DFT results

regular Si-Si bond with added N near the interface of Si₄O₅N₂ on Si(001), distance from interface 2 into the amorphous Si₄O₅N₂: 0.1 Å by HSE06 (remark: one site in one model; a lower state of another sort isn't counted; not checked against measurements) → N binding energy at fixed charge state q = 0 (free-atom reference, positive = bound) 5.71 eV, binding energy relative to an isolated N atom with the Fermi level at Si midgap (positive = bound) 5.71 eV
O vacancy with added N near the amorphous HfO₂/amorphous In₃GaZn₂O₈ interface, distance from interface 1 into the amorphous In₃GaZn₂O₈: 0.5 Å by HISS (remark: one site in one model; a lower structure may be missing; the passivant doesn't stay bonded at the defect; includes a wider rearrangement of the stack; not checked against measurements) → N binding energy with E_F at the valence band edge of a-In₃GaZn₂O₈ (free-atom reference, positive = bound) 9.13 eV, N binding energy with E_F at midgap of a-In₃GaZn₂O₈ (free-atom reference, positive = bound) 4.35 eV
O vacancy with added N near the amorphous Al₂O₃/amorphous InGa₃Zn₂O₈ interface, distance from interface 2 into the amorphous Al₂O₃: 0.4 Å by HISS (remark: one site in one model; includes a wider rearrangement of the stack; a lower structure may be missing; the defect moves or rebonds away from this site; an unsure charge correction; not checked against measurements) → N binding energy with E_F at the valence band edge of a-InGa₃Zn₂O₈ (free-atom reference, positive = bound) 9.71 eV
an O vacancy with added N near the interface of amorphous Al2O3 on amorphous InGaZn4O7, 0.2 Å into the amorphous Al2O3 from interface 1 by HISS (remark: one site in one model; a nearby site is lower; a lower state of another sort isn't counted; a lower structure may be missing; the passivant doesn't stay bonded at the defect; includes a wider rearrangement of the stack; an unsure charge correction; not checked against measurements) → N binding energy with E_F at the valence band edge of a-InGaZn₄O₇ (free-atom reference, positive = bound) 6.48 eV